Simulation summary

Calculations on the random-alloy phase of Mg(V0.75Cr0.25)2O4 (#88) with r²SCAN+U yield a volume of 10.6 Å³ per atom. Calculations on Pd3IrSe8 (R-3m) with r²SCAN+rVV10 yield an exfoliation energy of 28.3 meV/Å², an exfoliation energy of 111 meV/atom, an exfoliation energy from a better stacking of 39.3 meV/Å² and a layer states at Fermi level of 0.61 per eV per atom. With HSE06 hybrid DFT, we obtain for an Au substitutional complexed with an interstitial vanadium atom in diamond cubic elemental silicon (remark: shallow levels aren't counted) a highest stable charge of 2 e and a lowest stable charge of -1 e. Calculations on the (110) face of Zn4B6O12S (#217) (terminated by a half-occupied layer of B, with 2 O beneath, from the bulk band edges) with HSE06 hybrid DFT yield an electron affinity of 2.78 eV.